Simulation summary

We ran DFT (PBEsol) on Co₂Fe₃Cr₂ (Cm, no. 8) and found that its mean distance from the Cr site to its 8 nearest neighbours is 2.412 Å. We ran r2SCAN meta-GGA on Cr₂TaAl₅Ti (Cm, no. 8) and found that its mean distance from the Cr site to its 8 nearest neighbours is 2.613 Å.